Calculated properties

| Compound | Space group | Case | Method | Average volume per atom [Å³/atom] |
|---|---|---|---|---|
| Sb$_2$SO$_6$ | C2/c | (010)-plane biaxial strain: -2.25% | PET-MAD-S 1.6 (machine-learned potential) | 13.9 |
| LaTaNi2Ge2 | P-3m1 | - | DFT (LDA) | 16.9 |
| Zr$_2$VN$_3$ (zirconium vanadium nitride) | Immm | - | MACE-MPA-0 (machine-learned potential) | 11.3 |
| Be$_5$HgS$_3$Se$_3$ | P3m1 | - | DFT-PBEsol | 17.1 |